N₂ adsorbate on bixbyite Y₂O₃(111) bearing 3.1 bridging F per nm² from fluorination, not dissociated, surface concentration 0.52E14 cm-2 by RPBE-D3//r²SCAN+rVV10 (remark: not checked against measurements) -> adsorption energy (negative if bound) -0.24 eV
amorphous In-Ga-Zn oxide (In:Ga:Zn = 2:3:1), O atom (bonded to 1 In, 1 Ga and 1 Zn; to 2 In, 1 Ga and 1 Zn without the defect; 3.28 Å from the defect) at an O vacancy (charge 0; the missing O was bonded to 2 In and 2 Ga; nearest metals Ga at 1.7 Å, In at 1.9 Å, Ga at 2.6 Å, In at 2.7 Å and Ga at 3.6 Å) by LAK on r²SCAN geometries (remark: such values missed their lab check; a learned potential made the glass) -> ¹⁷O NMR quadrupolar coupling parameter C_Q 3.34 MHz
luzonite Ga₀.₇₅Al₀.₂₅As, Sn at the Ga position, atomically ordered alloy by DD-RSH-CAM -> shortest Sn–As bond length, q = +1 2.58 Å, off-centre displacement of the Sn atom at charge +1 0.00 Å, shortest Sn–As bond length, q = 0 2.61 Å, off-centre displacement of the Sn atom at charge 0 0.02 Å
2L MgBr₂ (parallel, AbC AbC), anion positions in capital letters, lowest atomic plane first by rev-vdW-DF2 with spin-orbit coupling (remark: not checked against measurements) -> valence band edge Ev at the zone centre relative to the vacuum above the top surface -7.308 eV, share of the VBM partial charge density in layer 1 from the bottom 50 %, share of the VBM partial charge density in layer 2 from the bottom 50 %, CBM at Γ vs. vacuum (top surface) -2.945 eV, CBM weight on layer 1 from the bottom 50 %, CBM weight on layer 2 from the bottom 50 %
the reaction SiClI2* → SiClI* + I* on Co/Si-terminated CoSi2(110) by rev-vdW-DF2 (remark: the saddle has no imaginary mode on a rigid slab) -> length of the breaking Si-I bond in the transition state 3.32 Å, net Bader charge on the adsorbate in the activated complex -0.11 e, ZPVE correction to the forward barrier height 0.00 eV
Σ7 (321)[-111] symmetric tilt grain boundary in fcc Cu, loaded in tension along the interface normal at 0 K, lateral lattice parameters held fixed, 50-site bicrystal, 4.4 Å narrowest in-plane repeat, 12 Å between GBs by GGA-PBEsol (remark: not checked against measurements) -> ITS change from bulk (same loading direction, primitive cell) -24.3 %
an extra Pd atom in amorphous Ru80P20, relaxed from the largest voids, mean over sites by r²SCAN (remark: a learned potential made the glass) -> atoms-in-molecules (AIM) charge on Pd at the saddle of the easiest diffusion jump -0.19 e, volume of the Bader basin of Pd at the easiest hop's saddle 14.4 Å³, magnetic moment of Pd at the easiest hop's saddle 0 Bohr magnetons, nearest-neighbor distance of Pd at the saddle point of the lowest-barrier hop 2.33 Å
cubic W (Im3̄m, No. 229), substitutional Bi atom by r²SCAN (remark: not checked against measurements) -> heat of solution of Bi from bulk bismuth 3.94 eV
In-Ga-Zn oxide (amorphous, 2:1:3 metal atomic ratio), Zn atom (bonded to 4 O; 3.95 Å from the defect) at an O vacancy (charge +2; the missing O was bonded to 1 In, 1 Ga and 2 Zn; nearest metals Zn at 2.1 Å, Zn at 2.3 Å, In at 2.4 Å, Ga at 2.4 Å and Zn at 3.3 Å) by LAK on r²SCAN geometries (remark: such values missed their lab check; a learned potential made the glass) -> C_Q(⁶⁷Zn) 21.8 MHz
amorphous SiO₂ with a surface Si-CH₃ density of 4.1 nm⁻², Hf atom (bonded to 4 O, and to O of the surface) of intact adsorbed Hf(OEt)4, 0.34 nm⁻² coverage by r²SCAN on r²SCAN+rVV10 geometries (remark: one small patch, and a learned potential made the glass) -> Bader atomic charge q(Hf) in the electronic ground state 2.58 e, final-state partial charge on Hf from Bader analysis, including the charge of the core hole 2.73 e, Bader electrons gained by the adsorbate upon core-hole creation (overestimates the charge transfer) 0.07
Ca-doped wurtzite Zn₀.₆₇Mg₀.₃₃O with Ca on 16.7% of cation sites, zero external stress, random alloy modelled by one Zn₂₄Mg₁₆Ca₈O₄₈ SQS by HSE06 on r²SCAN+rVV10 geometries (remark: this method missed its lab check) -> theoretical E_gap (counting any defect levels) 3.67 eV
W substituting for Ni at the coincidence interface of NiAl(110) with bcc Ta(110), substituting on the most compressed Ni site, one solute atom per 0.70 nm², matched at 2:3 surface cells, rotated by 0°, Ta strained by 0.1% and 0.1% by r²SCAN (remark: not checked against measurements; an idealized interface, with no sites tried inside the Ta) -> ΔE_seg from a substitutional site in bulk NiAl (negative = attractive) 0.03 eV